{"formula": "Br6 La1 Pb1 Rb1", "sg": "P3̄1c, no. 163", "xc": "r²SCAN+rVV10", "mean Bader charge (Rb) [e]": 0.86, "mean Bader charge (Pb) [e]": 1.22, "mean Bader charge (La) [e]": 2.02, "mean Bader charge (Br) [e]": -0.68}
{"formula": "ordered Ta₀.₅Nb₂.₅Ru₂", "sg": "C2/m, no. 12", "xc": "r2SCAN", "mean Bader charge (Ta) [e]": 0.91, "mean Bader charge (Nb) [e]": 0.81, "mean Bader charge (Ru) [e]": -1.24}
{"formula": "In1 Nb1 O6 Ra2", "sg": "Fm3̄m, no. 225", "xc": "r2SCAN", "mean Bader charge (Ra) [e]": 1.63, "mean Bader charge (In) [e]": 1.96, "mean Bader charge (Nb) [e]": 2.83, "mean Bader charge (O) [e]": -1.34}
{"formula": "Ca1 Rh3 Si2", "sg": "Imma, no. 74", "xc": "r2SCAN", "mean Bader charge (Ca) [e]": 1.43, "mean Bader charge (Rh) [e]": -0.90, "mean Bader charge (Si) [e]": 0.64}
{"formula": "LaMn2GeN", "sg": "Cmcm", "xc": "r2SCAN", "mean Bader charge (La) [e]": 1.70, "mean Bader charge (Mn) [e]": 0.66, "mean Bader charge (Ge) [e]": -1.34, "mean Bader charge (N) [e]": -1.68}
{"formula": "ZrTaCr", "sg": "Imma", "xc": "r2SCAN", "mean Bader charge (Zr) [e]": 1.22, "mean Bader charge (Ta) [e]": -0.70, "mean Bader charge (Cr) [e]": -0.52}
{"formula": "C₅H₃ClN₂O₂", "sg": "P2₁/c, no. 14", "xc": "r²SCAN+rVV10", "mean Bader charge (C) [e]": 0.33, "mean Bader charge (H) [e]": 0.13, "mean Bader charge (O) [e]": -0.48, "mean Bader charge (N) [e]": -0.45, "mean Bader charge (Cl) [e]": -0.17}
{"formula": "Ac1 Li1 Pb1 Te3", "sg": "P2₁/m, no. 11", "xc": "r²SCAN+rVV10", "mean Bader charge (Li) [e]": 0.87, "mean Bader charge (Pb) [e]": 0.80, "mean Bader charge (Ac) [e]": 1.90, "mean Bader charge (Te) [e]": -1.19}